With B2GP-PLYP-D3(BJ)//ωB97X-D3(BJ), we obtain for gaseous IrH(chd) (name: (1,3-cyclohexadiene)hydridoiridium) (remark: not checked against measurements) a first vertical ionization energy of 7.77 eV, an adiabatic ionization potential of 7.60 eV, an EA_vert of 0.31 eV, an electron affinity (adiabatic) of 0.54 eV and a vertical detachment energy (VDE) of the anion of 0.61 eV.

Calculations on gaseous GaH3(NCMe) (name: (acetonitrile)trihydridogallium) with CCSD(T)//ωB97X-D3(BJ) (remark: not checked against measurements) yield a first vertical ionization energy of 9.82 eV, an adiabatic ionization potential of 8.75 eV, an electron affinity (adiabatic) of 0.19 eV and a vertical detachment energy (VDE) of the anion of 1.57 eV.

With ωB97M-V//ωB97X-D3(BJ), we obtain for gaseous SbMe (name: methylantimony) (remark: not checked against measurements) a first vertical ionization energy of 7.95 eV, an adiabatic ionization potential of 7.88 eV, an EA_vert of 0.93 eV, an electron affinity (adiabatic) of 1.00 eV and a vertical detachment energy (VDE) of the anion of 0.99 eV.

With ωB97M-V//ωB97X-D3(BJ), we obtain for gaseous 4-MeC6H4NH2 (name: 4-methylaniline) a first vertical ionization energy of 7.65 eV and an adiabatic ionization potential of 7.29 eV.

Calculations on gaseous CuF(NH2) (name: amidofluorocopper) with B2GP-PLYP-D3(BJ)//ωB97X-D3(BJ) (remark: not checked against measurements) yield a first vertical ionization energy of 9.82 eV.

Calculations on gaseous RuCp(CO)2 (name: dicarbonyl(cyclopentadienyl)ruthenium) with B2GP-PLYP-D3(BJ)//ωB97X-D3(BJ) (remark: not checked against measurements) yield a first vertical ionization energy of 7.18 eV, an adiabatic ionization potential of 6.89 eV, an EA_vert of 1.66 eV, an electron affinity (adiabatic) of 2.15 eV and a vertical detachment energy (VDE) of the anion of 2.62 eV.

With ωB97M-V//ωB97X-D3(BJ), we obtain for gaseous ScCl3(C2H4) (name: trichloro(ethylene)scandium) (remark: not checked against measurements) a first vertical ionization energy of 11.17 eV, an adiabatic ionisation potential (AIP) for forming the rearranged cation of 10.26 eV, an EA_vert of 1.09 eV, an electron affinity (adiabatic) of 1.94 eV and a vertical detachment energy (VDE) of the anion of 2.75 eV.

With r²SCAN-D4//ωB97X-D3(BJ), we obtain for gaseous Ni(NH2) (name: amidonickel) (remark: not checked against measurements) a first vertical ionization energy of 7.56 eV and an EA_vert of 0.81 eV.

Calculations on gaseous PdI2 (name: palladium diiodide) with ωB97M-V//ωB97X-D3(BJ) (remark: not checked against measurements) yield a first vertical ionization energy of 8.91 eV, an adiabatic ionisation potential (AIP) for forming the rearranged cation of 8.43 eV and an electron affinity (adiabatic) of 4.08 eV.

Calculations on gaseous ZrCl4(NMe3) (name: tetrachloro(trimethylamine)zirconium) with B2GP-PLYP-D3(BJ)//ωB97X-D3(BJ) (remark: not checked against measurements) yield a first vertical ionization energy of 10.57 eV, an adiabatic ionization potential (cation consists of loosely bound fragments) of 8.54 eV, an EA_vert of 0.67 eV, an electron affinity (adiabatic) of 1.10 eV and a vertical detachment energy (VDE) of the anion of 1.42 eV.

With r²SCAN-D4//ωB97X-D3(BJ), we obtain for gaseous SO (name: sulfur monoxide) (remark: not checked against measurements) a first vertical ionization energy of 10.65 eV, an adiabatic ionization potential of 10.58 eV, an EA_vert of 0.79 eV and a vertical detachment energy (VDE) of the anion of 1.10 eV.

Calculations on gaseous Ag(PMe3) (name: (trimethylphosphine)silver) with r²SCAN-D4//ωB97X-D3(BJ) (remark: not checked against measurements) yield a first vertical ionization energy of 5.33 eV, an adiabatic ionization potential of 5.22 eV, an EA_vert of 0.06 eV, an adiabatic EA (anion relaxes to weakly associated fragments) of 0.84 eV and an anion vertical detachment energy (anion consists of loosely bound fragments) of 1.40 eV.